First-principles data

Q: What does PBEsol give for monoclinic Ge<sub>6</sub>SSe<sub>3</sub>Te<sub>2</sub> (Cm)?
A: The bulk modulus is 46 GPa.

Q: What does HSE06@PBE give for monoclinic InGa<sub>2</sub>AlO<sub>6</sub> (Cm) (at 9 GPa)?
A: The theoretical minimum vertical band gap is 4.127 eV.

Q: What does PBEsol give for Pt2CuAl (I-4m2) (remark: without LO-TO splitting)?
A: The ω<sub>max</sub>(Γ) is 240 cm-1.

Task: estimate the PET-OMat-S+D3(BJ) (machine-learned potential) result for orthorhombic GaAlPSb (Pmm2) (-2% biaxial strain in the (010) plane).
Answer: average volume per atom 23.6 Å³/atom

Q: What does PBE give for monoclinic BaPbZr<sub>2</sub>O<sub>6</sub> (Pm)?
A: The effective mass of electrons is 0.71 m₀.

Q: What does PBEsol give for ZrTi4N5 (Immm) (at 3 GPa)?
A: The theoretical VBM–CBM gap is 0.00 eV.

Task: estimate the PBEsol result for rhombohedral Cu<sub>3</sub>TeS<sub>3</sub>Cl (R3m) (+3% biaxial strain in the (0001) plane).
Answer: theoretical VBM–CBM gap 0.49 eV

Task: estimate the HSE06@PBE result for cristobalite-type boron arsenate (I-4) (-1.5% biaxial strain in the (110) plane).
Answer: theoretical minimum vertical band gap 6.856 eV

Task: estimate the PBEsol result for monoclinic Li<sub>7</sub>VAs<sub>4</sub> (C2/c) (+3.6% shear strain between [100] and [010]).
Answer: mean nearest-neighbour distance 2.481 Å, smallest first-neighbour distance of lithium 2.517 Å and maximum distance from Li to its first-shell neighbors 3.101 Å

Task: estimate the PBEsol result for tetragonal Rb<sub>2</sub>MgZnF<sub>6</sub> (P4/mmm) (+1.5% biaxial strain in the (001) plane).
Answer: strain energy 2.160 meV atom⁻¹

Q: What does PBE+D3(BJ) give for trigonal selenium (P3<sub>1</sub>21) (-1.5% biaxial strain in the (0001) plane) (remark: doubtful)?
A: The hole effective mass m<sub>h</sub>* harmonically averaged over directions is 0.251 m₀.
In experiments on unstrained Se (trigonal, P3121), the hole mass is 1.4 m_e (density-of-states).

Task: estimate the GFN1-xTB (tight binding) result for Pb2SeTe (R-3m) (-0.5% biaxial strain in the (0001) plane) (remark: without LO-TO splitting).
Answer: ω<sub>max</sub>(Γ) 169 cm-1

Task: estimate the EDIP (force field) result for 4H-silicon carbide (+2.4% biaxial strain in the (0001) plane).
Answer: strain energy 18.31 meV atom⁻¹ and mean in-plane normal stress in the tension-positive convention 11.44 GPa

Q: What does PBE give for trigonal Ca<sub>3</sub>Ni<sub>2</sub>Zn<sub>2</sub>Si<sub>4</sub> (P-3m1)?
A: The magnetic moment is 0.00 μ_B/atom.

Q: What does GW (G0W0 from PBE) give for LiI (Fm-3m) (-2% biaxial strain in the (001) plane)?
A: The theoretical minimum vertical band gap is 6.192 eV.
Experimentally, unstrained LiI (rock salt, Fm-3m) has a band gap of 6.1 eV (mostly low-temperature values).

Q: What does PBEsol give for rhombohedral PZT 50/50 (R3m) (-2% uniaxial strain along [0001])?
A: The hole effective mass m<sub>h</sub>* harmonically averaged over directions is 0.571 m₀, the strain energy is 3.012 meV atom⁻¹ and the σ<sub>uniaxial</sub> (tensile > 0) is -3.377 GPa.

Q: What does PBE+U give for KVF6 (P42/mcm)?
A: The magnetic moment is 0.00 μ_B/atom.

Task: estimate the PBE0@PBE result for antifluorite Na2S (Fm-3m) (+1% biaxial strain in the (001) plane).
Answer: theoretical minimum vertical band gap 4.015 eV

Task: estimate the EAM (force field) result for orthorhombic FePd<sub>2</sub>Pt (Pmmm).
Answer: bulk modulus 227 GPa

Q: What does r2SCAN give for tetragonal Co<sub>2</sub>ZrSi<sub>2</sub> (I4/mmm) (+3% uniaxial strain along [001])?
A: The density of electronic states g(E) within roughly 0.2 eV on either side of the Fermi level is 0.420 states/eV per atom.

Task: estimate the PBE result for trigonal YNdO<sub>3</sub> (P3m1) (at 8 GPa).
Answer: volumetric strain -5.593 %

Task: estimate the PBEsol result for Y2Sc3GaN6 (Cm).
Answer: theoretical minimum vertical band gap 0.744 eV

Q: What does r2SCAN+SOC give for rock salt scandium bismuthide (Fm-3m) (remark: without LO-TO splitting)?
A: The ω<sub>max</sub>(Γ) is 188 cm-1.

Q: What does PBEsol give for rock salt strontium selenide (+3% biaxial strain in the (001) plane, other dimensions held)?
A: The low-frequency dielectric constant is 13.1.
Experimentally, unstrained SrSe (Fm-3m) has a static permittivity of 8.5.